DFT results

| Formula | Symmetry | Functional | Result |
|---|---|---|---|
| MnPt₄Al₃ | R-3m, No. 166 | r2SCAN | Im ε_inter at ħω = 0.5 eV 92; Im ε_inter at ħω = 0.75 eV 67; Im ε_inter at ħω = 1 eV 30; Im ε_inter at ħω = 1.25 eV 15; Im ε_inter at ħω = 1.5 eV 13; Im ε_inter at ħω = 2 eV 8.9 |
| PrCr2Si2C | P4/mmm | r2SCAN | mean imaginary dielectric constant ε₂ due to interband transitions at wavelengths of 800 to 2500 nm 34 |
| WMo | P4/nmm, No. 129 | r2SCAN | average atomic basin volume of tungsten from Bader analysis 16.5 Å^3; average atomic basin volume of molybdenum from Bader analysis 15.1 Å^3 |
| CsRb₂InAs₂ | Ibam, No. 72 | r²SCAN+rVV10 | distance between the nearest indium and arsenic atoms 2.73 Å; distance between the nearest rubidium and arsenic atoms 3.43 Å; Cs–Cs nearest-neighbor distance 3.58 Å |
| RbKMnCl4 | P21/m | r²SCAN+U+rVV10 | electron DOS mass mde 0.56 m0; conduction-band effective DOS at room temperature 1.1e+19 cm^-3; energy separation to the next conduction band of the same spin 0.20 eV; effective mass of a hole (m*h) 2.3 m0; hole density-of-states effective mass 8.2 m0; effective density of states for holes at room temperature 5.9e+20 cm^-3 |
| Rb₂PaPu₂S₆ | C2/m, No. 12 | r²SCAN+rVV10 | largest local spin moment inside an integration sphere 4.73 μ_B |
| SrCa2Mg | P4/mmm | r2SCAN | E_f 0.0 eV per atom |
| C₉H₁₁NO₅S | P2₁, No. 4 | r²SCAN+rVV10 | ⟨q_Bader⟩(C) 0.19 e; ⟨q_Bader⟩(H) 0.25 e; ⟨q_Bader⟩(O) -1.33 e; ⟨q_Bader⟩(N) -1.14 e; ⟨q_Bader⟩(S) 3.38 e |
| C15 LuFe₂ | - | r2SCAN | E_f -0.1 eV per atom |
| Cs₂NaYbI₆ | Fm-3m, No. 225 | r²SCAN+rVV10 | plasma frequency 0.61 eV; RMS Fermi velocity 1.00 ×10⁵ m/s; ρ0λ product 148 ×10⁻¹⁶ Ω m²; spin polarisation of the current -64 % |
| CaMnGe | P4/nmm, No. 129 | r2SCAN | shear modulus 43.9 GPa; Young's modulus E 105 GPa; negative ratio of transverse to axial strain 0.19; ρ 4.34 g/cm³; bulk modulus −V(∂P/∂V) 56.7 GPa; elastic anisotropy (universal index) 0.26 |
| Pd₈Au₂Sn | C2/m, No. 12 | r2SCAN | electronic density of states at the Fermi level N(EF) 0.63 per eV per atom |